First-principles data

## EuGa2As2O7 (R32)
r²SCAN results
298 K rms displacement ⟨u_c²⟩^(1/2) of europium atoms: 0.101 Å
rms vibrational amplitude of europium in a direction perpendicular to c at 298 K: 0.102 Å
298 K rms displacement ⟨u_c²⟩^(1/2) of gallium atoms: 0.107 Å
rms vibrational amplitude of gallium in a direction perpendicular to c at 298 K: 0.091 Å
298 K rms displacement ⟨u_c²⟩^(1/2) of arsenic atoms: 0.105 Å
rms vibrational amplitude of arsenic in a direction perpendicular to c at 298 K: 0.096 Å

## CuNi2IrO6 (R3)
r²SCAN+U results
298 K rms displacement ⟨u_c²⟩^(1/2) of copper atoms: 0.072 Å
rms vibrational amplitude of copper in a direction perpendicular to c at 298 K: 0.065 Å
298 K rms displacement ⟨u_c²⟩^(1/2) of nickel atoms: 0.066 Å
rms vibrational amplitude of nickel in a direction perpendicular to c at 298 K: 0.062 Å
298 K rms displacement ⟨u_c²⟩^(1/2) of iridium atoms: 0.053 Å
rms vibrational amplitude of iridium in a direction perpendicular to c at 298 K: 0.051 Å

## O1-NiO2
r²SCAN+U+rVV10 results
298 K rms displacement ⟨u_c²⟩^(1/2) of nickel atoms: 0.088 Å
rms vibrational amplitude of nickel in a direction perpendicular to c at 298 K: 0.050 Å
298 K rms displacement ⟨u_c²⟩^(1/2) of oxygen atoms: 0.093 Å
rms vibrational amplitude of oxygen in a direction perpendicular to c at 298 K: 0.066 Å

## Se2F (P1)
r²SCAN+rVV10 results
RMS atomic displacement (Se, a axis, 298 K): 0.146 Å
root mean square displacement (RMSD) of Se along the crystallographic b axis at 298 K: 0.153 Å
298 K rms displacement ⟨u_c²⟩^(1/2) of selenium atoms: 0.147 Å
RMS atomic displacement (F, a axis, 298 K): 0.221 Å
root mean square displacement (RMSD) of F along the crystallographic b axis at 298 K: 0.172 Å
298 K rms displacement ⟨u_c²⟩^(1/2) of fluorine atoms: 0.187 Å

## Ag3MnF7 (Cm)
r²SCAN+U results
RMS atomic displacement (Ag, a axis, 298 K): 0.125 Å
root mean square displacement (RMSD) of Ag along the crystallographic b axis at 298 K: 0.136 Å
298 K rms displacement ⟨u_c²⟩^(1/2) of silver atoms: 0.155 Å
RMS atomic displacement (Mn, a axis, 298 K): 0.109 Å
root mean square displacement (RMSD) of Mn along the crystallographic b axis at 298 K: 0.107 Å
298 K rms displacement ⟨u_c²⟩^(1/2) of manganese atoms: 0.110 Å

## SiSeS (Ima2)
r²SCAN+rVV10 results
RMS atomic displacement (Si, a axis, 298 K): 0.100 Å
root mean square displacement (RMSD) of Si along the crystallographic b axis at 298 K: 0.143 Å
298 K rms displacement ⟨u_c²⟩^(1/2) of silicon atoms: 0.142 Å
RMS atomic displacement (Se, a axis, 298 K): 0.124 Å
root mean square displacement (RMSD) of Se along the crystallographic b axis at 298 K: 0.163 Å
298 K rms displacement ⟨u_c²⟩^(1/2) of selenium atoms: 0.166 Å

## PtSi3As2 (P1)
r²SCAN results
RMS atomic displacement (As, a axis, 298 K): 0.069 Å
root mean square displacement (RMSD) of As along the crystallographic b axis at 298 K: 0.065 Å
298 K rms displacement ⟨u_c²⟩^(1/2) of arsenic atoms: 0.068 Å

## Li2VO2(PO4) (Pna21)
r²SCAN results
RMS atomic displacement (Li, a axis, 298 K): 0.131 Å
root mean square displacement (RMSD) of Li along the crystallographic b axis at 298 K: 0.127 Å
298 K rms displacement ⟨u_c²⟩^(1/2) of lithium atoms: 0.121 Å
RMS atomic displacement (V, a axis, 298 K): 0.074 Å
root mean square displacement (RMSD) of V along the crystallographic b axis at 298 K: 0.079 Å
298 K rms displacement ⟨u_c²⟩^(1/2) of vanadium atoms: 0.070 Å

## MgAl2Te3Se (P1)
r²SCAN+rVV10 results
RMS atomic displacement (Te, a axis, 298 K): 0.114 Å
root mean square displacement (RMSD) of Te along the crystallographic b axis at 298 K: 0.116 Å
298 K rms displacement ⟨u_c²⟩^(1/2) of tellurium atoms: 0.118 Å
RMS atomic displacement (Se, a axis, 298 K): 0.118 Å
root mean square displacement (RMSD) of Se along the crystallographic b axis at 298 K: 0.115 Å
298 K rms displacement ⟨u_c²⟩^(1/2) of selenium atoms: 0.108 Å

## BaAgAuGeS4 (C2)
r²SCAN+rVV10 results
RMS atomic displacement (Au, a axis, 298 K): 0.134 Å
root mean square displacement (RMSD) of Au along the crystallographic b axis at 298 K: 0.128 Å
298 K rms displacement ⟨u_c²⟩^(1/2) of gold atoms: 0.110 Å
RMS atomic displacement (Ge, a axis, 298 K): 0.097 Å
root mean square displacement (RMSD) of Ge along the crystallographic b axis at 298 K: 0.111 Å
298 K rms displacement ⟨u_c²⟩^(1/2) of germanium atoms: 0.094 Å

## Mg4MnTe4Se (I-4)
r²SCAN+rVV10 results
298 K rms displacement ⟨u_c²⟩^(1/2) of magnesium atoms: 0.138 Å
rms vibrational amplitude of magnesium in a direction perpendicular to c at 298 K: 0.138 Å
298 K rms displacement ⟨u_c²⟩^(1/2) of manganese atoms: 0.140 Å
rms vibrational amplitude of manganese in a direction perpendicular to c at 298 K: 0.137 Å
298 K rms displacement ⟨u_c²⟩^(1/2) of tellurium atoms: 0.128 Å
rms vibrational amplitude of tellurium in a direction perpendicular to c at 298 K: 0.128 Å

## SrNi2F8 (C2)
r²SCAN+U results
RMS atomic displacement (Sr, a axis, 298 K): 0.087 Å
root mean square displacement (RMSD) of Sr along the crystallographic b axis at 298 K: 0.110 Å
298 K rms displacement ⟨u_c²⟩^(1/2) of strontium atoms: 0.109 Å
RMS atomic displacement (Ni, a axis, 298 K): 0.083 Å
root mean square displacement (RMSD) of Ni along the crystallographic b axis at 298 K: 0.080 Å
298 K rms displacement ⟨u_c²⟩^(1/2) of nickel atoms: 0.075 Å

## CdZn4Te4Se (Imm2)
r²SCAN+rVV10 results
RMS atomic displacement (Cd, a axis, 298 K): 0.138 Å
root mean square displacement (RMSD) of Cd along the crystallographic b axis at 298 K: 0.136 Å
298 K rms displacement ⟨u_c²⟩^(1/2) of cadmium atoms: 0.133 Å
RMS atomic displacement (Zn, a axis, 298 K): 0.126 Å
root mean square displacement (RMSD) of Zn along the crystallographic b axis at 298 K: 0.124 Å
298 K rms displacement ⟨u_c²⟩^(1/2) of zinc atoms: 0.128 Å

## BaAu2SnSe4 (I222)
r²SCAN+rVV10 results
RMS atomic displacement (Sn, a axis, 298 K): 0.109 Å
root mean square displacement (RMSD) of Sn along the crystallographic b axis at 298 K: 0.128 Å
298 K rms displacement ⟨u_c²⟩^(1/2) of tin atoms: 0.135 Å
RMS atomic displacement (Se, a axis, 298 K): 0.134 Å
root mean square displacement (RMSD) of Se along the crystallographic b axis at 298 K: 0.131 Å
298 K rms displacement ⟨u_c²⟩^(1/2) of selenium atoms: 0.145 Å

## Cu2HgSiTe3Se (Cm)
r²SCAN+rVV10 results
RMS atomic displacement (Se, a axis, 298 K): 0.104 Å
root mean square displacement (RMSD) of Se along the crystallographic b axis at 298 K: 0.109 Å
298 K rms displacement ⟨u_c²⟩^(1/2) of selenium atoms: 0.097 Å

## HgC4N2H4Cl2 (C2/m)
r²SCAN+rVV10 results
RMS atomic displacement (N, a axis, 298 K): 0.155 Å
root mean square displacement (RMSD) of N along the crystallographic b axis at 298 K: 0.139 Å
298 K rms displacement ⟨u_c²⟩^(1/2) of nitrogen atoms: 0.182 Å
RMS atomic displacement (H, a axis, 298 K): 0.191 Å
root mean square displacement (RMSD) of H along the crystallographic b axis at 298 K: 0.194 Å
298 K rms displacement ⟨u_c²⟩^(1/2) of hydrogen atoms: 0.302 Å

## PbCo2(HPO3)3 (Cm)
r²SCAN+U results
RMS atomic displacement (O, a axis, 298 K): 0.115 Å
root mean square displacement (RMSD) of O along the crystallographic b axis at 298 K: 0.116 Å
298 K rms displacement ⟨u_c²⟩^(1/2) of oxygen atoms: 0.116 Å

## TiV3O8 (P1)
r²SCAN+U results
RMS atomic displacement (Ti, a axis, 298 K): 0.059 Å
root mean square displacement (RMSD) of Ti along the crystallographic b axis at 298 K: 0.062 Å
298 K rms displacement ⟨u_c²⟩^(1/2) of titanium atoms: 0.061 Å
RMS atomic displacement (V, a axis, 298 K): 0.061 Å
root mean square displacement (RMSD) of V along the crystallographic b axis at 298 K: 0.060 Å
298 K rms displacement ⟨u_c²⟩^(1/2) of vanadium atoms: 0.062 Å

## CoCrSe2 (Pmm2)
r²SCAN+rVV10 results
RMS atomic displacement (Se, a axis, 298 K): 0.102 Å
root mean square displacement (RMSD) of Se along the crystallographic b axis at 298 K: 0.101 Å
298 K rms displacement ⟨u_c²⟩^(1/2) of selenium atoms: 0.109 Å

## Sr2AlSbTe5 (Cmc21)
r²SCAN+rVV10 results
RMS atomic displacement (Sb, a axis, 298 K): 0.107 Å
root mean square displacement (RMSD) of Sb along the crystallographic b axis at 298 K: 0.117 Å
298 K rms displacement ⟨u_c²⟩^(1/2) of antimony atoms: 0.122 Å
RMS atomic displacement (Te, a axis, 298 K): 0.107 Å
root mean square displacement (RMSD) of Te along the crystallographic b axis at 298 K: 0.119 Å
298 K rms displacement ⟨u_c²⟩^(1/2) of tellurium atoms: 0.116 Å

## Zn2Sn2SbAs3 (C2)
r²SCAN+rVV10 results
RMS atomic displacement (Sb, a axis, 298 K): 0.100 Å
root mean square displacement (RMSD) of Sb along the crystallographic b axis at 298 K: 0.099 Å
298 K rms displacement ⟨u_c²⟩^(1/2) of antimony atoms: 0.100 Å
RMS atomic displacement (As, a axis, 298 K): 0.098 Å
root mean square displacement (RMSD) of As along the crystallographic b axis at 298 K: 0.098 Å
298 K rms displacement ⟨u_c²⟩^(1/2) of arsenic atoms: 0.098 Å

## Sn3GeO5 (P21)
r²SCAN results
RMS atomic displacement (O, a axis, 298 K): 0.109 Å
root mean square displacement (RMSD) of O along the crystallographic b axis at 298 K: 0.117 Å
298 K rms displacement ⟨u_c²⟩^(1/2) of oxygen atoms: 0.109 Å

## Ba2NbWN5 (Cmc21)
r²SCAN results
RMS atomic displacement (W, a axis, 298 K): 0.058 Å
root mean square displacement (RMSD) of W along the crystallographic b axis at 298 K: 0.071 Å
298 K rms displacement ⟨u_c²⟩^(1/2) of tungsten atoms: 0.071 Å
RMS atomic displacement (N, a axis, 298 K): 0.087 Å
root mean square displacement (RMSD) of N along the crystallographic b axis at 298 K: 0.093 Å
298 K rms displacement ⟨u_c²⟩^(1/2) of nitrogen atoms: 0.091 Å

## GeAsS (Pnna)
r²SCAN+rVV10 results
RMS atomic displacement (Ge, a axis, 298 K): 0.093 Å
root mean square displacement (RMSD) of Ge along the crystallographic b axis at 298 K: 0.093 Å
298 K rms displacement ⟨u_c²⟩^(1/2) of germanium atoms: 0.131 Å
RMS atomic displacement (As, a axis, 298 K): 0.102 Å
root mean square displacement (RMSD) of As along the crystallographic b axis at 298 K: 0.103 Å
298 K rms displacement ⟨u_c²⟩^(1/2) of arsenic atoms: 0.121 Å

## PtSe2F (P-1)
r²SCAN+rVV10 results
RMS atomic displacement (Pt, a axis, 298 K): 0.074 Å
root mean square displacement (RMSD) of Pt along the crystallographic b axis at 298 K: 0.072 Å
298 K rms displacement ⟨u_c²⟩^(1/2) of platinum atoms: 0.095 Å
RMS atomic displacement (Se, a axis, 298 K): 0.084 Å
root mean square displacement (RMSD) of Se along the crystallographic b axis at 298 K: 0.083 Å
298 K rms displacement ⟨u_c²⟩^(1/2) of selenium atoms: 0.102 Å

## Ca2InAlSe5 (Cmc21)
r²SCAN+rVV10 results
RMS atomic displacement (Ca, a axis, 298 K): 0.104 Å
root mean square displacement (RMSD) of Ca along the crystallographic b axis at 298 K: 0.136 Å
298 K rms displacement ⟨u_c²⟩^(1/2) of calcium atoms: 0.142 Å
RMS atomic displacement (In, a axis, 298 K): 0.094 Å
root mean square displacement (RMSD) of In along the crystallographic b axis at 298 K: 0.119 Å
298 K rms displacement ⟨u_c²⟩^(1/2) of indium atoms: 0.118 Å

## Mg2CdSe3 (Cc)
r²SCAN+rVV10 results
RMS atomic displacement (Se, a axis, 298 K): 0.119 Å
root mean square displacement (RMSD) of Se along the crystallographic b axis at 298 K: 0.118 Å
298 K rms displacement ⟨u_c²⟩^(1/2) of selenium atoms: 0.119 Å

## Cu2Ga2TeSe3 (C2)
r²SCAN results
RMS atomic displacement (Te, a axis, 298 K): 0.099 Å
root mean square displacement (RMSD) of Te along the crystallographic b axis at 298 K: 0.093 Å
298 K rms displacement ⟨u_c²⟩^(1/2) of tellurium atoms: 0.096 Å
RMS atomic displacement (Se, a axis, 298 K): 0.095 Å
root mean square displacement (RMSD) of Se along the crystallographic b axis at 298 K: 0.095 Å
298 K rms displacement ⟨u_c²⟩^(1/2) of selenium atoms: 0.095 Å

## AgCdAlTe3 (Cm)
r²SCAN+rVV10 results
RMS atomic displacement (Ag, a axis, 298 K): 0.177 Å
root mean square displacement (RMSD) of Ag along the crystallographic b axis at 298 K: 0.185 Å
298 K rms displacement ⟨u_c²⟩^(1/2) of silver atoms: 0.176 Å
RMS atomic displacement (Cd, a axis, 298 K): 0.155 Å
root mean square displacement (RMSD) of Cd along the crystallographic b axis at 298 K: 0.157 Å
298 K rms displacement ⟨u_c²⟩^(1/2) of cadmium atoms: 0.152 Å

## BaRhAsO6 (P312)
r²SCAN results
298 K rms displacement ⟨u_c²⟩^(1/2) of barium atoms: 0.077 Å
rms vibrational amplitude of barium in a direction perpendicular to c at 298 K: 0.101 Å
298 K rms displacement ⟨u_c²⟩^(1/2) of rhodium atoms: 0.077 Å
rms vibrational amplitude of rhodium in a direction perpendicular to c at 298 K: 0.062 Å
298 K rms displacement ⟨u_c²⟩^(1/2) of arsenic atoms: 0.080 Å
rms vibrational amplitude of arsenic in a direction perpendicular to c at 298 K: 0.064 Å

## CaRuF6 (R-3)
r²SCAN results
298 K rms displacement ⟨u_c²⟩^(1/2) of calcium atoms: 0.125 Å
rms vibrational amplitude of calcium in a direction perpendicular to c at 298 K: 0.151 Å
298 K rms displacement ⟨u_c²⟩^(1/2) of ruthenium atoms: 0.111 Å
rms vibrational amplitude of ruthenium in a direction perpendicular to c at 298 K: 0.132 Å
298 K rms displacement ⟨u_c²⟩^(1/2) of fluorine atoms: 0.168 Å
rms vibrational amplitude of fluorine in a direction perpendicular to c at 298 K: 0.174 Å

## AgAlTe2 (Pmn21)
r²SCAN+rVV10 results
RMS atomic displacement (Te, a axis, 298 K): 0.149 Å
root mean square displacement (RMSD) of Te along the crystallographic b axis at 298 K: 0.130 Å
298 K rms displacement ⟨u_c²⟩^(1/2) of tellurium atoms: 0.140 Å